With r2SCAN+rVV10, we obtain for LiAgNpBr6 (P-31c, #163) a formation energy of -1.39 eV/atom.

Calculations on Rh5Be6Zn (Immm) with r2SCAN meta-GGA yield a states at the Fermi level of 0.23 per eV per atom.

Calculations on CaTbInBr6 (P-31c, #163) with r2SCAN+rVV10 yield a mean electron effective mass of 1.20 m_e.

With r2SCAN+U, we obtain for Mn4(P4O13)(PO4)(P2O7) (P-1) an elastic constant (C45) of 1.7 GPa, an elastic constant (C46) of -4.0 GPa and an elastic constant (C56) of -2.4 GPa.

Calculations on Sc2CuGa3 (Pmm2, #25) with r2SCAN meta-GGA yield a volume of 17.0 Å³/atom.

Calculations on calcium zirconium oxide (P4/mbm, #127) with r2SCAN shifted to the HSE06 gap yield a refractive index at 589 nm (across c) of 2.02 and a refractive index at 589 nm (along c) of 2.03. Experimentally, CaZrO3 (orthorhombic perovskite, Pnma) has a refractive index of 2.05 (at 589 nm, least principal value).

With r2SCAN meta-GGA, we obtain for Ta4Nb3W2 (C2/m, #12) a formation energy of -0.02 eV/atom.

Calculations on NaCuTiO3 (Pnma, #62) with r2SCAN meta-GGA yield a hole mass (along b) of 1.0 m_e.

With r2SCAN meta-GGA, we obtain for HfMoAl6 (P4/mmm) a states at the Fermi level of 0.30 per eV per atom.

With r2SCAN+rVV10, we obtain for SrCoP (P4/nmm, #129) a formation energy of -0.81 eV/atom.

Calculations on Mn2Fe5Al (I4/mmm, #139) with r2SCAN meta-GGA yield a resistivity times mean free path along worst axis of 37.9 ×10⁻¹⁶ Ω m² and a spin polarisation of current of 29 %.

With r2SCAN+U, we obtain for K2Co3(SO4)3(OH)2·2H2O (Cmc21, #36) an elastic constant (C11) of 68.9 GPa, an elastic constant (C12) of 32.6 GPa, an elastic constant (C13) of 30.1 GPa, an elastic constant (C22) of 76.3 GPa, an elastic constant (C23) of 32.7 GPa and an elastic constant (C33) of 88.6 GPa.

With r2SCAN+rVV10, we obtain for Cs2KTaTe4 (I-42m) a distance to the next valence band of 0.00 eV.

Calculations on NbRu2Zn (Fm-3m, #225) with r2SCAN meta-GGA yield a unscreened plasma energy of free electrons of 4.95 eV, a lowest plasmon of 15.25 eV, a sunlight absorbed by an opaque piece of 43 %, a daylight through a 10 nm film of 14 % and a mean interband ε2 from 800 to 2500 nm of 17.

With r2SCAN meta-GGA, we obtain for K2OsNCl5 (Pnma, #62) a shear modulus of 8.4 GPa, a Young's modulus of 21.3 GPa, a Poisson ratio of 0.27, a density of 3.40 g/cm³, a hydrostatic bulk modulus of 14.8 GPa and a universal anisotropy index of 0.37.

With r2SCAN+rVV10, we obtain for RbSnAs (P3m1, #156) a formation energy of -0.48 eV/atom.

With r2SCAN+rVV10, we obtain for Ba4SeS3 (Cmmm, #65) an electrons per atom (filled shells, Ba 5p) of 6.0, a band centre from the valence band top (filled shells, Ba 5p) of -11.66 eV, an electrons per atom (filled shells, Se 4p) of 5.5, a band centre from the valence band top (filled shells, Se 4p) of -0.69 eV, an electrons per atom (filled shells, S 3p) of 5.5 and a band centre from the valence band top (filled shells, S 3p) of -0.83 eV.

Calculations on Ca2ScNi7P3 (I-4m2, #119) with r2SCAN meta-GGA yield a permittivity at 633 nm (ε1) of -3.4 and a permittivity at 633 nm (ε2) of 15.

Calculations on MgNiSn3 (Cmmm, #65) with r2SCAN meta-GGA yield a resistivity times mean free path along worst axis of 34.0 ×10⁻¹⁶ Ω m².

With r2SCAN meta-GGA, we obtain for Hf2CrB6 (P6/mmm, #191) a log moment slope with log volume of 1.39 and a hydrostatic bulk modulus of 238 GPa.

With r2SCAN meta-GGA, we obtain for SrZn (Pm-3m, #221) a wavelength (dip in reflectance) of 700 nm and a reflectance (dip in reflectance) of 57 %.

With r2SCAN+rVV10, we obtain for β-silver mercury iodide a gap slope with pressure of -6.8 meV/GPa, a computed gap slope with log volume of 0.14 eV, a computed least direct gap slope with log volume of 0.14 eV and a hydrostatic bulk modulus of 19.9 GPa.

Calculations on CrNi2Pd6 (C2/m, #12) with r2SCAN meta-GGA yield a volume of 14.1 Å³/atom.

Calculations on W2FePt (P4/mmm) with r2SCAN meta-GGA yield a states at Fermi level with spin-orbit coupling of 0.48 per eV per atom and a cohesive energy with spin-orbit coupling of 6.21 eV/atom.

Calculations on Y3Ni8Zn (R3m, #160) with r2SCAN meta-GGA yield a reflectance (450 nm) of 50 %, a reflectance (550 nm) of 57 %, a reflectance (633 nm) of 60 % and a reflectance (650 nm) of 60 %.

Calculations on CaSn3 (Pm-3m, #221) with r2SCAN meta-GGA yield a reflectance (450 nm) of 81 %, a reflectance (550 nm) of 85 %, a reflectance (633 nm) of 84 % and a reflectance (650 nm) of 83 %.

Calculations on Sc6Ge2SiSe3 (C2/m, #12) with r2SCAN meta-GGA yield a nearest neighbours (Sc–Si) of 2.69 Å, a nearest neighbours (Sc–Ge) of 2.70 Å and a nearest neighbours (Sc–Se) of 2.80 Å.

With r2SCAN meta-GGA, we obtain for Nb4VRu5 (P4/mmm, #123) an interband ε2 (0.5 eV) of 103, an interband ε2 (0.75 eV) of 44, an interband ε2 (1 eV) of 34, an interband ε2 (1.25 eV) of 31, an interband ε2 (1.5 eV) of 30 and an interband ε2 (2 eV) of 32.

Calculations on TlLa(CO3)2 (C2/c, #15) with r2SCAN meta-GGA yield a field gradient Vzz (C) of 2.91 ×10²¹ V/m² and a field gradient's asymmetry (C) of 0.19.

With r2SCAN meta-GGA, we obtain for DyHoCF2 (P3m1, #156) (remark: 4f levels left out) a computed least direct gap of 1.55 eV.

With r2SCAN+rVV10 shifted to the HSE06 gap, we obtain for Cs2PbBr2Cl4 (I4/mmm, #139) a computed onset above band gap of 0.38 eV, an onset of direct absorption at 10 per μm of 2.88 eV, a direct absorption at 589 nm of 0.33 per μm and an efficiency of an ideal solar cell 0.5 μm thick by direct absorption of 15.7 %.

Calculations on Sc2ZrRh (P4/mmm, #123) with r2SCAN meta-GGA yield a bulk modulus of 96 GPa.